formula & space group & system & method & remark & ²⁹Si isotropic hyperfine coupling constant [MHz] & ²⁹Si anisotropic hyperfine parameter b (with A∥ = a + 2b) [MHz] \\
\hline
diamond cubic elemental silicon & - & substitutional antimony dopant complexed with a substitutional gold dopant, charge +1, spin 1/2, about Cs symmetry, nucleus: Si with 3 Si at 2.32 to 2.35 Å and 1 Au at 2.42 Å, with the most spin & PBEsol on HSE06 geometries & the ground state is unsure; the isotropic part lacks core polarization & -59.3 & -24.8 \\
4H-SiC & P63mc & S on C's site next to interstitial F, 4H polytype, charge 0, spin 1/2, on the hexagonal site of C, about Cs symmetry, nucleus: Si with 4 C at 1.88 to 1.92 Å, 5.79 Å from the atom with the most spin & PBEsol on HSE06 geometries & probably depends on the cell's size; a mean over unlike nuclei or directions; rough, as it's sensitive to the k-mesh; the isotropic part lacks core polarization & -30.0 & -0.75 \\